Calculated properties

[HISS] a regular Si-Si bond near the interface of SiO2 on relaxed Si0.5Ge0.5(001), 0.5 Å into the Si0.5Ge0.5 from interface 1, at a site bonded to 1 Ge + 1 O + 2 Si (remark: one site in one model; shallow levels aren't counted): stable charge state across the Si0.5Ge0.5 band gap = 0.00 e